Relaxed structures from a DFT study of an O vacancy near the interface of amorphous La2O3 on amorphous HfO2

They can include metastable forms and reference structures, such as a clean host or a free molecule. Learned potentials proposed many of the starting structures, and made any amorphous part.

A periodic cell (Hf40La36O133), relaxed in r2SCAN:
209
Lattice="11 0 0 0 11 0 0 0 24.8596" pbc="T T T"
La 1.96 9.232 0.045
O 4.37 6.2 0.236
La 1.243 4.705 0.344
Hf 9.687 7.118 0.319
O 8.22 2.215 0.475
O 0.591 7.395 0.827
La 7.57 10.532 0.941
O 0.707 10.837 0.932
La 4.347 1.98 1.099
O 8.882 8.503 1.443
O 0.33 3.032 1.542
La 7.551 4.437 1.497
O 5.89 8.614 1.535
O 9.531 5.62 1.677
O 2.89 8.585 2.033
O 5.992 0.626 2.298
O 3.673 3.845 2.342
La 4.001 6.051 2.822
La 0.763 0.82 3.003
O 3.241 0.866 3.129
O 6.346 5.768 3.056
La 4.543 9.809 3.22
La 0.773 8.011 3.275
O 9.477 0.168 3.396
La 7.698 7.74 3.427
O 8.141 3.548 3.572
La 10.606 4.312 3.687
O 1.557 5.91 3.698
La 7.576 1.285 3.999
La 3.462 2.797 4.53
O 9.739 7.855 4.47
O 6.602 9.428 4.507
O 1.107 10.032 4.492
O 0.987 2.623 4.555
O 4.259 4.976 5.016
O 3.867 8.219 4.987
O 5.769 2.297 5.28
La 6.575 4.549 5.305
La 9.877 10.086 5.701
O 7.332 6.688 5.809
O 10.047 4.395 5.891
O 8.486 0.931 6.185
La 2.657 10.457 6.247
La 2.611 6.409 6.326
O 0.682 7.664 6.528
La 5.679 8.239 6.546
La 9.608 6.579 6.639
O 2.849 1.925 6.734
La 0.503 2.638 6.909
O 5.084 10.458 7.136
O 0.579 10.871 7.201
La 6.577 1.242 7.419
O 1.696 4.548 7.656
O 9.138 8.851 7.671
O 3.086 8.665 7.841
O 4.345 5.824 7.872
O 6.487 3.545 7.974
La 3.909 3.486 8.267
La 0.657 8.83 8.56
O 9.615 6.03 8.966
O 5.948 8.115 9.109
O 0.563 2.376 9.319
La 4.375 9.935 9.383
O 7.476 0.292 9.529
O 4.508 1.356 9.559
La 7.734 4.812 9.604
La 8.071 8.987 9.707
La 0.56 4.91 9.935
La 3.954 6.576 9.967
O 1.689 7.075 10.031
O 2.103 10.295 10.01
La 9.787 1.026 10.194
O 2.905 4.071 10.392
O 10.272 9.628 10.442
O 9.187 3.372 10.541
La 2.207 1.416 10.699
O 5.92 4.054 11.154
La 6.192 1.75 11.306
O 3.933 8.54 11.513
La 1.3 8.826 11.8
O 7.939 5.776 11.871
O 8.454 1.172 12.137
O 0.228 1.491 12.236
O 7.637 9.517 12.287
O 3.945 1.678 12.368
O 4.419 5.832 12.374
O 10.801 7.059 12.395
O 0.899 4.599 12.452
La 3.114 3.883 12.806
La 9.649 3.28 12.925
Hf 6.372 5.064 12.868
La 8.691 7.635 13.117
O 2.132 10.787 13.119
Hf 4.25 7.682 13.268
O 7.235 3.269 13.429
O 6.111 0.712 13.629
O 2.26 7.413 13.555
Hf 8.119 10.928 13.597
O 6.256 7.125 13.665
Hf 0.742 6.095 13.871
Hf 3.964 0.38 13.984
Hf 0.632 0.747 14.137
O 9.735 9.708 14.118
O 4.418 9.426 14.341
O 9.696 1.464 14.522
O 5.292 4.415 14.62
O 1.45 2.359 14.83
O 10.671 4.493 14.886
O 2.321 5.026 14.934
O 7.944 5.806 14.991
O 4.316 2.013 15.06
Hf 6.383 2.359 15.052
O 10.374 7.159 15.065
O 4.43 7.128 15.412
O 7.662 8.806 15.483
O 7.58 0.702 15.734
Hf 6.544 7.085 15.71
O 2.734 10.952 15.784
O 0.035 10.787 15.944
Hf 4.009 5.14 15.993
Hf 9.809 8.854 16.066
O 8.073 3.286 16.252
Hf 9.471 5.366 16.255
Hf 3.893 9.15 16.328
Hf 1.256 3.684 16.43
O 5.141 10.92 16.388
Hf 9.508 1.225 16.625
O 3.245 3.534 16.904
O 5.739 2.574 17.041
O 0.486 5.686 17.041
O 2.101 8.509 16.954
Hf 6.819 10.128 17.007
Hf 3.861 1.53 17.111
O 10.598 2.847 17.218
O 5.856 5.523 17.205
O 8.908 7.187 17.158
O 5.682 8.382 17.215
O 8.846 10.283 17.316
Hf 1.348 10.546 17.521
O 3.259 6.249 17.577
O 1.841 1.579 17.709
Hf 7.003 3.883 17.842
O 10.958 8.943 17.937
O 8.762 4.893 18.17
Hf 1.363 7.01 18.217
O 3.413 10.379 18.191
O 1.412 4.01 18.83
O 9.153 1.269 18.861
Hf 4.721 6.28 18.949
O 6.227 10.341 18.944
O 4.47 1.662 19.182
Hf 0.39 2.24 19.178
Hf 8.89 6.613 19.211
O 8.427 8.607 19.241
Hf 9.751 10.226 19.208
O 6.796 6.529 19.572
O 0.752 0.01 19.689
O 6.991 3.039 19.655
O 4.459 4.518 19.736
O 10.86 6.943 19.679
Hf 4.378 10.762 19.919
O 2.605 6.583 19.962
O 4.706 7.942 20.075
Hf 6.63 8.623 20.146
O 9.955 3.123 20.462
Hf 2.303 4.505 20.569
Hf 8.363 1.81 20.666
Hf 5.189 2.793 20.765
O 1.636 2.462 20.883
O 2.967 9.613 20.928
O 8.495 10.784 20.932
O 10.354 9.119 21.155
O 9.055 5.849 21.297
O 0.632 5.128 21.412
O 5.649 9.954 21.37
Hf 1.106 10.061 21.442
O 4.061 1.021 21.654
O 6.587 1.697 21.804
Hf 3.526 7.662 21.82
O 7.54 7.95 21.779
O 3.651 3.512 21.926
Hf 10.882 7.005 21.883
O 6.1 4.272 22.215
Hf 10.117 4.042 22.334
O 1.516 8.172 22.413
O 2.951 5.871 22.513
Hf 7.343 5.958 22.498
O 9.034 2.197 22.6
Hf 8.587 9.524 22.576
O 5.355 6.713 22.661
O 1.067 0.384 22.837
Hf 2.428 2.024 22.808
Hf 5.021 10.772 23.125
O 9.737 8.035 23.318
O 0.615 3.102 23.415
O 8.371 4.438 23.468
Hf 4.452 4.829 23.503
Hf 7.193 2.616 23.622
O 10.682 5.728 23.629
O 4.086 8.874 23.562
O 6.694 9.465 23.796
O 9.095 10.686 24.03
O 3.385 0.598 24.139
O 6.05 0.996 24.304
O 3.071 3.416 24.317
O 7.393 6.677 24.439
Hf 5.645 7.769 24.607
La 10.434 1.443 24.662
O 5.815 3.71 24.749

A periodic cell (Hf40La36O133), relaxed in r2SCAN:
209
Lattice="11 0 0 0 11 0 0 0 24.8596" pbc="T T T"
La 1.993 9.153 0.084
La 1.261 4.684 0.343
O 4.437 6.16 0.276
O 8.285 2.164 0.406
Hf 9.693 7.101 0.354
O 0.61 7.346 0.871
La 7.616 10.54 0.942
O 0.746 10.816 0.888
La 4.361 1.941 1.11
O 0.332 3.018 1.513
La 7.583 4.372 1.487
O 8.888 8.507 1.453
O 5.916 8.579 1.567
O 9.511 5.625 1.737
O 2.912 8.538 2.06
O 6.008 0.603 2.282
O 3.682 3.819 2.347
La 4.033 6.02 2.842
La 0.757 0.793 2.983
O 3.247 0.841 3.127
O 6.369 5.721 3.051
La 4.563 9.79 3.235
La 0.793 7.973 3.329
O 9.477 0.148 3.382
La 7.699 7.709 3.424
O 8.156 3.489 3.559
La 10.599 4.283 3.694
O 1.574 5.877 3.769
La 7.567 1.245 4.014
O 0.966 2.584 4.547
La 3.449 2.784 4.534
O 9.736 7.845 4.469
O 6.612 9.419 4.512
O 1.102 10.024 4.485
O 4.274 4.95 5.031
O 3.871 8.208 4.997
O 5.755 2.266 5.261
La 6.591 4.514 5.311
La 9.868 10.076 5.696
O 7.324 6.668 5.817
O 10.012 4.378 5.884
O 8.479 0.921 6.197
La 2.652 10.467 6.247
La 2.602 6.405 6.319
O 0.678 7.686 6.509
La 9.607 6.574 6.629
La 5.678 8.236 6.56
O 2.825 1.933 6.741
La 0.481 2.629 6.916
O 5.064 10.469 7.124
O 0.561 10.882 7.193
La 6.556 1.237 7.418
O 1.671 4.562 7.64
O 9.098 8.84 7.656
O 6.466 3.561 7.908
O 4.338 5.862 7.872
O 3.065 8.71 7.857
La 3.899 3.516 8.259
La 0.645 8.848 8.548
O 9.606 6.042 8.948
O 5.909 8.142 9.101
O 0.472 2.409 9.327
La 4.36 9.998 9.396
O 7.401 0.252 9.533
O 4.479 1.405 9.537
La 7.689 4.839 9.549
La 8.05 8.936 9.706
La 0.562 4.963 9.918
La 3.969 6.65 9.961
O 1.689 7.108 10.012
O 2.08 10.35 10.01
La 9.696 1.002 10.182
O 2.876 4.082 10.355
O 10.232 9.625 10.406
O 9.043 3.352 10.539
La 2.119 1.47 10.699
O 5.864 4.131 11.102
La 6.141 1.809 11.292
O 3.913 8.614 11.556
O 7.83 5.973 11.725
La 1.295 8.875 11.777
O 8.359 1.183 12.141
O 0.09 1.364 12.2
O 4.408 5.923 12.332
O 7.616 9.547 12.325
O 3.851 1.669 12.356
O 0.917 4.653 12.412
O 10.786 7.1 12.352
La 3.141 3.946 12.754
Hf 6.353 5.173 12.806
La 9.604 3.251 12.879
La 8.672 7.686 13.1
O 2.035 10.733 13.216
O 7.182 3.329 13.325
Hf 4.23 7.73 13.316
O 6.018 0.785 13.59
O 2.226 7.497 13.569
Hf 8.038 10.975 13.626
O 6.224 7.204 13.673
Hf 0.733 6.178 13.818
Hf 3.86 0.388 13.989
Hf 0.4 0.586 14.128
O 9.868 9.889 14.073
O 4.424 9.463 14.412
O 5.213 4.391 14.468
O 9.592 1.532 14.551
O 1.35 2.275 14.628
O 10.597 4.572 14.726
O 7.916 5.855 14.823
Hf 6.278 2.466 14.939
O 2.379 5.047 14.87
O 10.335 7.27 15.031
O 4.197 2.007 15.067
O 7.686 8.975 15.441
O 4.431 7.084 15.463
O 7.482 0.789 15.653
Hf 6.559 7.13 15.74
O 2.728 10.881 15.905
O 8.102 3.341 16.029
Hf 1.136 3.707 15.967
Hf 9.752 8.962 16.048
Hf 4.118 4.931 16.093
O 0.015 10.899 16.147
Hf 9.378 5.418 16.158
Hf 3.95 9.098 16.399
O 5.114 0.026 16.492
Hf 9.233 1.505 16.695
O 5.497 2.999 16.88
O 2.934 3.447 16.855
O 0.393 5.661 16.901
Hf 6.829 10.273 17.029
O 5.921 5.623 17.142
O 8.71 7.175 17.066
Hf 3.77 1.535 17.156
O 10.693 2.911 17.157
O 2.211 8.363 17.167
O 5.76 8.464 17.201
O 8.818 10.484 17.426
Hf 1.445 10.332 17.548
O 3.346 6.036 17.644
O 10.835 8.934 17.782
Hf 7.173 3.555 17.863
O 1.84 1.381 18.009
O 8.752 4.853 18.07
Hf 1.436 6.606 18.288
O 3.477 10.277 18.261
Hf 4.88 6.202 18.942
O 9.951 1.11 19.033
O 1.425 4.472 18.998
O 6.268 10.305 19
O 4.605 1.658 19.138
Hf 0.574 2.622 19.16
Hf 8.904 6.521 19.168
O 8.471 8.51 19.225
Hf 9.818 10.034 19.304
O 6.876 6.479 19.646
O 0.864 10.44 19.571
O 10.873 6.919 19.655
O 7.085 3.173 19.809
O 4.5 4.508 19.823
Hf 4.468 10.751 19.924
O 4.791 7.899 20.047
O 2.713 6.611 20.089
Hf 6.685 8.595 20.161
O 9.991 3.263 20.384
Hf 8.502 1.818 20.493
O 1.741 2.575 20.827
Hf 5.265 2.77 20.798
Hf 2.451 4.65 20.808
O 8.516 10.744 20.84
O 3.127 9.604 21.083
O 10.355 9.074 21.22
O 9.086 5.836 21.299
O 5.715 9.903 21.407
O 0.675 5.181 21.516
Hf 1.215 9.934 21.453
O 4.128 1.022 21.642
O 6.695 1.629 21.735
Hf 3.622 7.631 21.819
O 7.59 7.927 21.806
Hf 10.846 7.003 21.924
O 3.751 3.474 22.016
Hf 10.141 4.04 22.321
O 6.151 4.22 22.268
O 1.556 8.105 22.423
O 9.103 2.176 22.468
Hf 7.379 5.926 22.501
O 3.014 5.824 22.573
Hf 8.6 9.531 22.569
O 1.096 0.408 22.692
O 5.4 6.674 22.674
Hf 2.487 1.995 22.81
Hf 5.036 10.717 23.129
O 0.671 3.098 23.377
O 9.752 8.065 23.38
Hf 7.253 2.556 23.548
O 8.407 4.382 23.454
Hf 4.53 4.767 23.59
O 4.133 8.825 23.629
O 10.642 5.722 23.675
O 6.73 9.433 23.827
O 9.101 10.717 23.996
O 3.384 0.571 24.115
O 6.064 0.97 24.266
O 3.097 3.38 24.357
O 7.439 6.626 24.448
La 10.493 1.421 24.605
Hf 5.701 7.743 24.64
O 5.864 3.632 24.765

A periodic cell (Hf40La36O133, charge +2), relaxed in r2SCAN:
209
Lattice="11 0 0 0 11 0 0 0 24.8596" pbc="T T T"
La 2.015 9.157 0.106
O 4.472 6.181 0.266
O 8.321 2.196 0.434
La 1.356 4.679 0.407
Hf 9.722 7.105 0.387
O 0.641 7.339 0.893
O 0.773 10.821 0.903
La 7.663 10.571 0.991
La 4.365 1.968 1.115
O 0.359 3.035 1.521
La 7.584 4.404 1.527
O 8.933 8.523 1.477
O 5.942 8.611 1.578
O 9.509 5.652 1.782
O 2.936 8.53 2.064
O 6.011 0.646 2.278
O 3.572 3.873 2.289
La 4.021 6.07 2.837
La 0.729 0.807 2.994
O 3.236 0.87 3.123
O 6.346 5.746 3.056
La 4.566 9.819 3.231
La 0.764 7.996 3.328
O 9.43 0.165 3.36
La 7.696 7.73 3.438
O 8.126 3.51 3.586
La 10.583 4.318 3.704
O 1.553 5.91 3.799
La 7.53 1.27 4.05
O 0.928 2.601 4.55
La 3.399 2.824 4.506
O 9.726 7.859 4.499
O 6.605 9.455 4.508
O 1.078 10.043 4.496
O 4.242 4.959 5.008
O 3.863 8.219 4.971
O 5.707 2.288 5.296
La 6.56 4.543 5.318
La 9.842 10.094 5.685
O 7.304 6.701 5.809
O 9.978 4.398 5.887
O 8.473 0.95 6.234
La 2.655 10.541 6.231
La 2.56 6.435 6.274
O 0.638 7.669 6.545
La 5.641 8.256 6.539
O 2.767 1.965 6.742
La 9.56 6.578 6.662
La 0.395 2.656 6.903
O 5.072 10.509 7.116
O 0.541 10.943 7.188
La 6.546 1.263 7.449
O 1.623 4.594 7.625
O 9.127 8.846 7.647
O 4.327 5.901 7.808
O 3.063 8.779 7.833
O 6.429 3.625 7.88
La 3.892 3.555 8.151
La 0.646 8.927 8.501
O 9.437 5.949 9.021
O 5.88 8.114 9.094
O 0.263 2.518 9.347
La 4.372 10.048 9.388
O 4.498 1.458 9.488
O 7.304 0.144 9.59
La 7.548 4.753 9.59
La 8.03 8.865 9.667
La 0.597 5.044 9.847
La 3.969 6.7 9.889
O 1.687 7.141 9.939
O 2.071 10.418 9.991
La 9.621 0.919 10.174
O 2.875 4.09 10.253
O 10.219 9.597 10.406
La 2.078 1.571 10.524
O 8.443 2.949 10.54
La 6.155 1.724 11.313
O 5.775 4.006 11.294
O 3.903 8.651 11.52
La 1.302 8.846 11.703
O 0.032 1.399 12.119
O 8.089 5.449 12.064
O 4.456 5.96 12.242
O 7.528 9.207 12.187
O 3.738 1.577 12.286
O 0.944 4.605 12.33
O 10.802 7.054 12.277
O 8.384 0.984 12.353
La 3.223 3.927 12.64
La 9.378 3.292 12.797
Hf 6.315 5.026 12.956
La 8.714 7.466 13.087
Hf 4.252 7.733 13.245
O 1.878 10.527 13.312
O 2.273 7.42 13.481
Hf 7.769 10.617 13.545
O 5.898 0.597 13.631
O 7.126 3.166 13.612
Hf 0.788 6.103 13.708
O 6.254 7.1 13.65
Hf 0.268 0.555 13.919
Hf 3.638 0.425 13.971
O 9.772 9.974 14.064
O 1.704 1.97 14.412
O 4.353 9.484 14.42
O 5.075 4.463 14.47
O 10.523 4.654 14.637
O 10.118 2.057 14.822
O 2.28 4.887 14.767
O 7.873 5.75 15.047
O 10.376 7.338 14.99
O 4.207 1.997 15.06
Hf 6.255 2.119 15.157
O 7.792 0.603 15.448
O 4.369 7.061 15.406
O 7.658 8.889 15.366
Hf 0.974 3.398 15.585
Hf 6.468 7.094 15.693
Hf 9.768 9.02 16.046
O 2.859 10.875 16.008
Hf 3.95 4.821 16.073
O 0.019 10.938 16.129
Hf 9.577 5.698 16.18
Hf 3.828 8.958 16.345
O 5.496 0.546 16.61
Hf 9.435 1.414 16.647
O 7.837 2.779 16.599
O 2.676 3.355 16.753
O 5.269 3.224 16.909
O 0.48 5.669 16.875
Hf 6.83 10.206 16.973
O 8.888 7.36 17.13
O 2.112 8.319 17.12
O 5.681 8.5 17.104
Hf 3.737 1.607 17.17
O 10.782 2.915 17.184
O 5.901 5.691 17.195
O 8.77 10.459 17.44
O 3.36 6.04 17.609
Hf 1.473 10.357 17.593
O 10.837 9.065 17.805
Hf 6.933 3.969 17.868
O 8.733 4.962 17.956
O 1.859 1.332 18.094
O 3.555 10.16 18.229
Hf 1.46 6.548 18.297
O 9.767 1.2 18.9
O 1.477 4.512 19.036
Hf 4.813 6.279 18.979
O 6.341 10.267 18.959
O 4.578 1.638 19.146
Hf 0.622 2.697 19.137
Hf 8.957 6.553 19.212
O 8.53 8.52 19.318
Hf 9.811 10.085 19.327
O 7.127 2.983 19.569
O 6.885 6.484 19.599
O 10.926 6.941 19.649
O 0.822 10.553 19.608
O 4.66 4.492 19.736
Hf 4.51 10.726 19.897
O 2.847 6.587 20.066
O 4.825 7.978 20.087
Hf 6.727 8.601 20.206
O 10.053 3.276 20.406
Hf 8.561 1.848 20.613
O 1.788 2.615 20.83
Hf 5.311 2.76 20.768
Hf 2.487 4.668 20.852
O 8.604 10.814 20.909
O 3.151 9.643 21.079
O 10.389 9.09 21.24
O 9.125 5.861 21.292
O 5.8 9.978 21.401
O 0.722 5.226 21.518
Hf 1.236 9.973 21.465
O 4.203 1.044 21.64
O 6.783 1.726 21.729
O 7.631 7.938 21.837
Hf 3.664 7.668 21.864
O 3.824 3.503 21.983
Hf 10.88 7.043 21.963
O 6.22 4.256 22.235
Hf 10.219 4.078 22.367
O 1.599 8.127 22.42
O 9.177 2.209 22.524
Hf 7.429 5.945 22.53
O 3.055 5.849 22.574
Hf 8.633 9.55 22.626
O 1.134 0.442 22.702
O 5.442 6.698 22.676
Hf 2.545 2.014 22.799
Hf 5.074 10.738 23.141
O 0.736 3.129 23.394
O 9.795 8.097 23.418
O 8.467 4.414 23.472
Hf 7.298 2.594 23.598
Hf 4.588 4.794 23.577
O 4.17 8.844 23.625
O 10.691 5.755 23.681
O 6.769 9.456 23.843
O 9.132 10.751 24.031
O 3.423 0.592 24.113
O 6.105 1.002 24.25
O 3.161 3.395 24.321
O 7.473 6.646 24.475
La 10.544 1.449 24.626
Hf 5.742 7.765 24.661
O 5.904 3.667 24.761

A periodic cell (Hf40La36O133, charge +1, net moment 1 μB), relaxed in r2SCAN:
209
Lattice="11 0 0 0 11 0 0 0 24.8596" pbc="T T T"
La 1.999 9.156 0.095
O 4.44 6.169 0.265
O 8.296 2.185 0.428
La 1.308 4.682 0.379
Hf 9.712 7.104 0.372
O 0.625 7.347 0.889
O 0.757 10.821 0.891
La 7.634 10.548 0.965
La 4.364 1.955 1.113
O 0.351 3.026 1.519
La 7.583 4.396 1.509
O 8.901 8.511 1.46
O 5.923 8.59 1.576
O 9.515 5.633 1.752
O 2.923 8.542 2.065
O 6.013 0.62 2.282
O 3.638 3.844 2.32
La 4.03 6.041 2.843
La 0.756 0.797 2.987
O 3.249 0.858 3.111
O 6.362 5.733 3.057
La 4.567 9.804 3.239
La 0.8 7.982 3.346
O 9.467 0.153 3.365
La 7.702 7.719 3.432
O 8.154 3.507 3.573
La 10.601 4.296 3.701
O 1.573 5.884 3.783
La 7.57 1.263 4.016
O 0.96 2.589 4.547
La 3.438 2.795 4.523
O 9.737 7.856 4.478
O 6.609 9.426 4.518
O 1.105 10.039 4.494
O 4.269 4.953 5.023
O 3.868 8.207 4.99
O 5.746 2.271 5.262
La 6.582 4.522 5.318
La 9.868 10.085 5.696
O 7.326 6.673 5.82
O 10.017 4.384 5.892
O 8.49 0.936 6.2
La 2.599 6.405 6.311
La 2.656 10.475 6.255
O 0.68 7.689 6.506
La 9.604 6.579 6.631
La 5.669 8.23 6.554
O 2.819 1.936 6.732
La 0.467 2.629 6.908
O 5.066 10.464 7.127
O 0.562 10.888 7.203
La 6.556 1.233 7.409
O 1.663 4.567 7.644
O 9.112 8.848 7.653
O 6.46 3.556 7.909
O 4.345 5.852 7.86
O 3.082 8.696 7.86
La 3.901 3.51 8.237
La 0.653 8.85 8.539
O 9.576 6.044 8.962
O 5.919 8.111 9.115
O 0.447 2.418 9.323
La 4.377 9.986 9.395
O 7.374 0.223 9.53
O 4.472 1.4 9.527
La 7.667 4.826 9.544
La 8.059 8.92 9.688
La 0.571 4.968 9.887
La 3.971 6.641 9.943
O 1.69 7.098 10.003
O 2.092 10.339 10.001
La 9.684 0.982 10.154
O 2.871 4.066 10.339
O 10.239 9.615 10.407
O 8.953 3.274 10.506
La 2.115 1.466 10.655
O 5.843 4.114 11.104
La 6.136 1.786 11.27
O 3.917 8.602 11.556
O 7.925 5.808 11.832
La 1.3 8.857 11.759
O 8.35 1.14 12.131
O 0.074 1.372 12.186
O 3.832 1.635 12.344
O 4.399 5.9 12.328
O 7.605 9.492 12.325
O 0.911 4.646 12.391
O 10.787 7.1 12.352
La 3.131 3.92 12.722
La 9.554 3.27 12.83
Hf 6.336 5.117 12.813
La 8.674 7.638 13.107
O 2.004 10.7 13.222
O 7.158 3.273 13.34
Hf 4.228 7.705 13.302
O 5.996 0.737 13.584
O 2.231 7.476 13.562
Hf 8.002 10.935 13.6
O 6.231 7.159 13.66
Hf 0.741 6.157 13.795
Hf 3.833 0.358 13.972
Hf 0.372 0.589 14.079
O 9.836 9.892 14.106
O 4.403 9.433 14.423
O 9.572 1.561 14.536
O 5.217 4.36 14.485
O 1.356 2.247 14.603
O 10.584 4.568 14.712
O 2.381 5.012 14.848
Hf 6.25 2.406 14.947
O 7.917 5.842 14.909
O 10.341 7.265 15.034
O 4.178 1.966 15.064
O 4.433 7.039 15.455
O 7.658 8.92 15.453
O 7.469 0.748 15.656
Hf 6.527 7.106 15.721
Hf 1.121 3.672 15.937
O 2.704 10.853 15.909
O 8.04 3.27 16.089
Hf 4.086 4.901 16.079
Hf 9.738 8.959 16.068
Hf 9.459 5.499 16.174
O 10.969 10.99 16.164
Hf 3.918 9.085 16.406
O 5.101 10.994 16.506
Hf 9.267 1.468 16.612
O 2.91 3.433 16.848
O 5.462 2.958 16.883
O 0.458 5.657 16.873
Hf 6.807 10.212 17.015
O 10.665 2.925 17.142
O 8.809 7.233 17.111
Hf 3.755 1.519 17.162
O 5.948 5.552 17.175
O 2.189 8.36 17.189
O 5.724 8.411 17.219
O 8.786 10.481 17.424
O 3.367 6.036 17.624
Hf 1.427 10.366 17.553
Hf 7.083 3.752 17.792
O 10.83 9.005 17.79
O 1.814 1.401 17.995
O 8.771 4.9 18.056
Hf 1.462 6.599 18.29
O 3.451 10.289 18.27
O 9.838 1.173 19.003
O 1.424 4.472 18.998
Hf 4.849 6.244 18.964
O 6.282 10.309 18.989
O 4.577 1.651 19.139
Hf 0.557 2.642 19.161
Hf 8.93 6.552 19.197
O 8.483 8.533 19.256
Hf 9.794 10.085 19.309
O 6.873 6.493 19.623
O 10.907 6.938 19.643
O 0.821 10.537 19.585
O 7.1 3.049 19.662
O 4.552 4.506 19.791
Hf 4.47 10.752 19.928
O 2.774 6.594 20.057
O 4.795 7.939 20.073
Hf 6.693 8.607 20.178
O 9.997 3.288 20.412
Hf 8.521 1.837 20.585
O 1.739 2.583 20.821
Hf 5.287 2.775 20.773
Hf 2.462 4.649 20.806
O 8.54 10.776 20.882
O 3.122 9.625 21.079
O 10.362 9.082 21.22
O 9.105 5.864 21.302
O 5.742 9.94 21.411
Hf 1.21 9.961 21.448
O 0.696 5.203 21.51
O 4.161 1.035 21.642
O 6.73 1.69 21.743
Hf 3.634 7.653 21.842
O 7.6 7.938 21.814
Hf 10.864 7.023 21.94
O 3.771 3.482 21.991
O 6.175 4.246 22.237
Hf 10.179 4.065 22.352
O 1.571 8.12 22.416
O 9.137 2.189 22.511
Hf 7.396 5.942 22.513
O 3.031 5.834 22.553
Hf 8.611 9.536 22.599
O 1.106 0.423 22.697
O 5.414 6.692 22.677
Hf 2.507 2.005 22.807
Hf 5.049 10.727 23.141
O 0.7 3.112 23.389
O 9.772 8.079 23.397
O 8.429 4.402 23.457
Hf 7.267 2.579 23.584
Hf 4.549 4.783 23.572
O 4.142 8.835 23.627
O 10.672 5.739 23.68
O 6.741 9.442 23.837
O 9.108 10.735 24.013
O 3.397 0.585 24.113
O 6.081 0.985 24.264
O 3.125 3.389 24.337
O 7.447 6.637 24.46
La 10.512 1.434 24.621
Hf 5.713 7.751 24.652
O 5.88 3.657 24.756
